We ran r2SCAN+U on rhombohedral MnBaF6 (R-3m) (remark: the magnetic order is undecided) and found that its maximum local moment m_max is 2.50 Bohr magnetons, its volume magnetization μ0M is 0.32 T and its energy of the lowest non-ferromagnetic order relative to the ferromagnetic state is 0.0 meV per magnetic atom. When the (011) surface of AlSiP3 (Pnma) is calculated with r2SCAN meta-GGA, the surface energy is 0.9 J/m^2. We ran r2SCAN+rVV10 on hexagonal Nb4CrS8 (P63/mmc) and found that its cell volume per atom is 18 Å^3/atom. We ran r2SCAN meta-GGA on the (221) surface of B2 AlNi (Pm-3m) (spin polarisation off) and found that its surface energy is 2.1 J/m^2. We ran r2SCAN+rVV10 on orthorhombic HfAg2K2Te4 (C222) and found that its ρ_calc is 5.50 g/cm^3, its E_hull (compound itself excluded from the hull) is 16 meV/atom and its cohesive energy of the solid is 3.60 eV/atom. We ran r2SCAN meta-GGA on triclinic W2Li2O7 (P-1) and found that its ρ_calc is 6.02 g/cm^3, its E_hull (compound itself excluded from the hull) is -4 meV/atom and its cohesive energy of the solid is 5.91 eV/atom. When monoclinic Al2Ta3Si4 (C2) is calculated with r2SCAN meta-GGA, the cell volume per atom is 15 Å^3/atom. When Mn4O(PO4)2 (P21/c) is calculated with the RPA on the spins' coupling (on r2SCAN+U's orbitals), the FM stabilisation energy in the random-phase approximation (RPA) is -31 meV per magnetic atom.